DFT results

Within r2SCAN, Ga_Al in YPd5Al2 (space group Fmmm) (substituted fraction x = 1/8) (remark: doubtful: a label or description may not fit the structure that was computed) is found to have a lattice constant a of 5.811 Å and a lattice constant b of 5.814 Å.
Within r2SCAN, Br substituting for S (site 1 of 6) in Zn4S3Se (space group Cm) (1 in 12) is found to have a lattice constant a of 26.38 Å, a lattice constant b of 3.897 Å, a lattice constant c of 6.753 Å, a mean distance from the doped site to its 4 nearest neighbours of 2.672 Å and a change in volume per atom of 3.092 %.